First-principles data

Na₂LiAg₂F₅ (space group Imm2) / r2SCAN+D3(BJ) (remark: doubtful: it includes the strain energy of another functional's geometry) / energy relative to the composition-weighted average of Na₃Ag₂F₅ and Li₃Ag₂F₅ in their Immm forms: 6.095 meV per atom